{"compound": "ScBN2", "space_group": "P-6m2", "method": "LDA", "remark": "without LO-TO splitting", "highest phonon wavenumber at q = 0 (without LO–TO splitting) [cm^-1]": 946}
{"compound": "Ta3Mg2NaO10", "space_group": "P4/mmm", "method": "SevenNet-l3i5+D3(BJ) (machine-learned potential)", "remark": "without LO-TO splitting", "highest phonon wavenumber at q = 0 (without LO–TO splitting) [cm^-1]": 907}
{"compound": "NbZrHfN3", "space_group": "P3m1", "method": "PBE", "remark": "without LO-TO splitting", "highest phonon wavenumber at q = 0 (without LO–TO splitting) [cm^-1]": 524}
{"compound": "GaBP2", "space_group": "R3m", "method": "PET-MAD-S 1.6 (machine-learned potential)", "remark": "without LO-TO splitting", "highest phonon wavenumber at q = 0 (without LO–TO splitting) [cm^-1]": 717}